rev-vdW-DF2 run on 5-layer stack of MoS2 in AbA CaC BcB AbA BaB stacking, stacking listed bottom to top, anions in uppercase (remark: not checked against measurements) finished: Δz between the facing atomic planes of layers 1 and 2 (bottom layer = 1) = 3.018 Å, Δz between the facing atomic planes of layers 2 and 3 (bottom layer = 1) = 3.016 Å, Δz between the facing atomic planes of layers 3 and 4 (bottom layer = 1) = 3.017 Å, Δz between the facing atomic planes of layers 4 and 5 (bottom layer = 1) = 3.042 Å
rev-vdW-DF2 run on 3-layer stack of H-MoTe2 in AbA BcB CaC stacking, stacking listed bottom to top, anions in uppercase (remark: not checked against measurements) finished: Δz between the facing atomic planes of layers 1 and 2 (bottom layer = 1) = 3.439 Å, Δz between the facing atomic planes of layers 2 and 3 (bottom layer = 1) = 3.440 Å